Crystal, System, Method, Remark, Final kinetic energy of the scattered C atom [eV], Scattered C energy normalized to its incident energy [%], "θ_f (scattered C, from normal) [°]", Scattering angle of reflected C relative to the incident direction [°]
clean Si(100) surface with the p(2×2) buckled-dimer reconstruction, "one impact of a neutral 25 eV C atom, incidence: normal, aim offset: 0.1 Å from the highest Si, impact parameters: 0.10 Å (Si, top) and 1.82 Å (Si, 1.4 Å below top), slab: 0 K", r2SCAN molecular dynamics, "not checked against measurements; one trajectory, not a mean", 3.98, 15.9, 24, 156